First-principles data

SiO<sub>2</sub> on a Si(001) substrate, Si dangling bond (backed by three Si, a centre of the Pb family) near the interface, 0.9 Å into the Si from interface 1, total charge 0, reaction: Si-Cl + H2O → Si-OH + HCl; r²SCAN+rVV10 (remark: one path at one site in one model; not checked against measurements); initial state (IS) energy with the noninteracting neutral passivated defect and H<sub>2</sub>O gas molecule as the reference: -0.39 eV; transition-state energy relative to the isolated neutral passivated site and gas-phase H<sub>2</sub>O: 1.15 eV
germanium dangling bond with two Si back-bonds and one Ge back-bond near the SiO<sub>2</sub>/Si<sub>0.5</sub>Ge<sub>0.5</sub>(001) interface, Si<sub>0.5</sub>Ge<sub>0.5</sub> relaxed, 1.4 Å into the Si0.5Ge0.5 from interface 1, total charge 0, reaction: Ge-Cl + H2O → Ge-OH + HCl; HSE06 (remark: one path at one site in one model; not checked against measurements); initial state (IS) energy with the noninteracting neutral passivated defect and H<sub>2</sub>O gas molecule as the reference: 0.31 eV; final-state energy E<sub>FS</sub> measured from the neutral passivated site and gas-phase H<sub>2</sub>O at infinite separation: 1.07 eV